DFT results

At the HSE06 on r²SCAN geometries level, a Zn atom (bonded to 4 O; 3.98 Å from the defect) (the lower in coupling of 2 such) at interstitial H (charge +1; as a hydroxyl; nearest metals Zn at 2.3 Å, In at 2.6 Å, In at 2.8 Å, In at 2.9 Å and Zn at 3.2 Å) in amorphous InZnO_x (In/Zn = 1/2) (remark: such values missed their lab check; a learned potential made the glass; the sign means little, as η is near 1) shows a ⁶⁷Zn quadrupole coupling C_Q (eQV_zz/h) of 22.0 MHz.

According to HSE, interstitial B in monoclinic HfO2 in P21/c (charge 0, spin 1/2, about C1 symmetry, nucleus: Hf with 7 O at 2.04 to 2.23 Å, 2.97 Å from the atom with the most spin) (remark: hardly checked against measurements for such a metal; this charge is never the stable one; the orbital term is left out, and may be large; the isotropic part lacks core polarization) has a smallest-magnitude principal value of the ¹⁷⁷Hf hyperfine tensor of 24.2 MHz, a ¹⁷⁷Hf principal hyperfine coupling constant (middle by magnitude) of 24.3 MHz and a largest-magnitude principal value of the ¹⁷⁷Hf hyperfine tensor of 28.2 MHz.

According to r²SCAN with HSE06 band edges + a hydrogenic model with r²SCAN's band mass, Si substituting for As in ZB gallium monoarsenide (in the growth that favours it most, with chemical potentials relative to the elements of 0 eV for Si and -0.9 eV for As) (remark: not checked against measurements) has a formation energy at the VBM for charge state 0 of 0.92 eV.

At the ωB97M-V//ωB97X-D3(BJ) level, the gas-phase dissociation HfCl3(acac)⁺ → HfCl2(acac)⁺ + Cl (acac: acetylacetonato) (remark: not checked against measurements) shows a dissociation energy D_0 of 1.25 eV.

According to rev-vdW-DF2, the reaction SiHF3* → SiHF2* + F* on Ni-terminated δ-Ni2Si(100) (axes b < a < c) (remark: this method missed its lab check; it probably has a faster way to split) has a transition-state energy relative to the adsorbed reactant of 0.78 eV and an E_a,app (from the gas-phase reactant) of -0.27 eV.

According to B2GP-PLYP-D3(BJ)//ωB97X-D3(BJ), gaseous Ta(NH2)2⁻ (triplet, anion of: diamidotantalum) (remark: the singlet is spin-contaminated, so the true gap is probably about twice this; spin-contaminated) has an electronic energy difference (singlet minus triplet) of 0.15 eV.

At the HSE level, the N vacancy complexed with C substituting for N in zinc blende boron nitride (in its lowest form at each charge) (remark: not checked against measurements) shows a shift of the defect formation energy on -1.5% hydrostatic volume change, q = +2, Fermi level pinned at the valence band maximum of 231 meV, a shift of the defect formation energy on +1.5% hydrostatic volume change, q = +2, Fermi level pinned at the valence band maximum of -234 meV, a ΔE_f at -2% biaxial strain in the (001) plane, lowest-energy defect orientation, q = +2, E_F = E_VBM of 499 meV, a ΔE_f at +2% biaxial strain in the (001) plane, lowest-energy defect orientation, q = +2, E_F = E_VBM of -232 meV, a change in defect formation energy at -1% strain under uniaxial stress along [110] for charge state +2, most favorable orientation, Fermi level at the VBM of 161 meV and a change in defect formation energy at +1% strain under uniaxial stress along [110] for charge state +2, most favorable orientation, Fermi level at the VBM of -58 meV.

According to r²SCAN+rVV10, EtNH2 adsorbed on bare W(110) (coverage 0.88 per nm², intact) has a shortest N_ads–W_surf bond distance of 2.27 angstrom and a largest-magnitude change in C-N bond length on adsorption (signed) of 0.021 angstrom.

According to r²SCAN+rVV10//rev-vdW-DF2, CF3CO(ads) on Ir(211) (remark: the same calculation in rev-vdW-DF2 missed its lab check) has a formation energy referenced to gas-phase H2O, CH4, HF and H2 of 3.22 eV.

According to DLPNO-CCSD(T)/CBS//B3LYP-D4 plus ωB97M-V/SMD solvation, the aqueous cleavage of the Si-Si bond of SiH2(OH)-SiH2BH3⁻ (a cluster model of boron-doped silicon) by F⁻ (3 further explicit waters, etchant at 1 mol/L, an alternative to the lowest path found, associative path) (remark: this method missed its lab check; rough, as a constrained structure stands in for a saddle; continuum solvation is poor at so high a charge) has a ΔG‡ at 25 °C (maximum rise in G from the reactants or any prior minimum) of 134.4 kJ mol⁻¹.

At the HSE level, Pd hopping between interstitial positions in hexagonal gallium mononitride (path: the lowest for long-range travel within one plane, charge +2) (remark: a change of spin could lower the barrier; a rival form or path lies close; the supercell may bias an open shell's anisotropy; not checked against measurements) shows a lowest eigenvalue of the saddle-point elastic dipole tensor relative to the orientation-averaged ground state (positive for lattice expansion) of 1.0 eV, an intermediate principal component of the activation elastic dipole, saddle point minus orientation-averaged ground state (positive if it expands the crystal) of 4.8 eV and a max. principal value of the migration dipole tensor, transition state minus orientational average of the ground state (> 0 for expansion) of 7.9 eV.

At the LAK on r²SCAN geometries level, a Ga atom (bonded to 4 O; 3.74 Å from the defect) at an O vacancy holding one H (charge +1; as H on metal; the missing O was bonded to 3 In; nearest metals In at 2.1 Å, In at 2.1 Å, In at 2.2 Å, Zn at 2.9 Å and Ga at 3.4 Å) in a-InGaZnO4 (cooling rate 3 K/ps) (remark: such values missed their lab check; a learned potential made the glass) shows a ⁷¹Ga quadrupolar coupling constant C_Q of 24.7 MHz.

At the rev-vdW-DF2 level, the reaction Si(CH3)3* → Si(CH3)2* + CH3* on Al-terminated θ-CuAl2(001) (remark: this method missed its lab check) shows a transition-state energy relative to the adsorbed reactant of 0.96 eV.

According to harmonic transition-state theory on r²SCAN+rVV10//rev-vdW-DF2, SiCl3CH2CHCH2 dissociation into CH2CHCH2 and SiCl3 on the Si-terminated (011) surface of PtSi (lattice axes b < a < c) (remark: the same calculation in rev-vdW-DF2 missed its lab check on barriers; a lower path, on which other bonds change too, may exist) has a log10(k_f/s⁻¹) at 200 °C of -4.1, a log10(k_f/s⁻¹) at 300 °C of -1.0, a log10(k_f/s⁻¹) at 400 °C of 1.1, a log10 of the reverse rate constant in s⁻¹ at 300 °C, per site at unit coverages of -6.5 and a log10 of the reaction probability per gas-surface collision at 300 °C of -2.3.

According to rev-vdW-DF2, cleavage of hydrogen from surface-bound H2O, with OH and H both staying adsorbed, on CoSi2(111) terminated by silicon (remark: this method missed its lab check) has a transition-state energy relative to the adsorbed reactant of 0.38 eV and an E_a,app (from the gas-phase reactant) of 0.03 eV.

According to r²SCAN+rVV10//rev-vdW-DF2, the reaction cyclo[CH(Si)CHCHCHCH]* → (Cp)* + Si* on Si-terminated IrSi(011) (axes b < a < c) (remark: the same calculation in rev-vdW-DF2 missed its lab check) has a transition-state energy relative to the adsorbed reactant of 0.49 eV.

According to DD-PBE0, F-doped amorphous In-Ga-O (one F_O, In:Ga = 1:5) (at an O site originally bonded to Ga at 1.84 Å, Ga at 1.87 Å, In at 2.09 Å) (remark: a learned potential made the glass; not checked against measurements; one site in one model; includes a lasting rearrangement of the glass) has a ΔE for filling V_O with ½F2 (q = 0 → +1, E_F = E_CBM, negative if favorable) of -3.70 eV and a ΔE for filling V_O with ½F2 (q = +2 → +1, E_F = E_CBM, negative if favorable) of -6.18 eV.

According to r²SCAN+rVV10, a single C atom on freestanding 1L h-BN with one V_N defect (the relaxed defect's two sides differ, and one is called the upper) (remark: barely checked against measurements) has an E_bind at the global-minimum site (free-atom reference, bound states positive) of 11.18 eV.

According to optB88-vdW//rev-vdW-DF2, H2 dissociation (H2* → 2 H*) on Ru(0001) with 2.0 preadsorbed CH2CHCHCH2 per nm² (1.02 nm² cell) (remark: not checked against measurements; an adsorbed state may be short-lived) has a reaction energy E_rxn, non-interacting separate adsorbates of -0.67 eV.

At the rev-vdW-DF2//r²SCAN+rVV10 level, the reaction O-H* + SiMe3(NMe2) → O-SiMe3* + HNMe2 (SiMe3(NMe2) = (dimethylamino)trimethylsilane) on hydroxylated wz-ZnO(0001) slab with a bridging OH surface density of 5.6 nm⁻² (1.08 nm² cell) (remark: r2SCAN+rVV10 missed its lab check on barriers; a lower path may exist; includes a rearrangement of the surface; the polar slab has an unscreened field) shows a reaction barrier from the adsorbed state of 0.80 eV.

At the r²SCAN-D4//ωB97X-D3(BJ) level, the gas-phase ion-pair formation e⁻ + Mo(MeCp)(NO) → Mo(MeCp)⁺ + NO⁻ + e⁻ (remark: not checked against measurements; a ground state's spin is unsure) shows a thermochemical threshold at 0 K of 9.26 eV.

At the r²SCAN on r²SCAN+rVV10 geometries level, an unsupported (110) nanosheet comprising 8 cationic layers of orthorhombic Pca21-Hf0.5Zr0.5O2 (polar axis c, Hf and Zr in alternate planes, with 1 HF taken up on each face per 37 Å² cell) (remark: not checked against measurements) shows a surface energy σ (mean of both faces, relative to the crystal and free HF at 0 K) of 0.51 J/m^2, an E_rel w.r.t. monoclinic P21/c bulk and HF(g) at 0 K of 201.9 meV per cation, a bulk energy of the parent phase with respect to monoclinic P21/c bulk of 55.3 meV per cation and an E_ads per HF on the clean slab (negative if exothermic) of -2.785 eV.

At the LDA level, layered hexagonal phase of AlN with a gallium cation fraction of 83.3%, constrained to stay flat (stress-free, one quasi-random Ga40Al8N48 cell) (remark: not checked against measurements) shows a relative energy (wurtzite phase = 0) of 454.1 meV per formula unit.

At the HSE level, a Ga vacancy with added 2 H near the interface of amorphous SiO2 on amorphous InGaZnO4 (model 2) (2.4 Å into the amorphous InGaZnO4 from interface 1) (remark: one site in one model; the defect moves or rebonds away from this site) shows a total spin magnetization in charge state +2 of 1 Bohr magnetons and a largest atomic Hirshfeld spin population, on O, charge state +2 of 0.51 Bohr magnetons.